Computed values

At the r2SCAN meta-GGA level, a neutral O vacancy in Ba2CaUO6 in P21/c shows a vacancy-induced Δμ<sub>tot</sub> of 2 μB.